First-principles data

Q: What does PET-OMAD-S (machine-learned potential) give for hexagonal As1 Cu1 Li2 (P63/mmc)?
A: The shear modulus (Hill average) is 38.39 GPa, the Young's modulus (Hill average) is 93.03 GPa, the elastic constant C11 is 154.1 GPa, the elastic constant C12 is 46.75 GPa, the elastic constant C13 is 9.17 GPa and the elastic constant C33 is 82.08 GPa.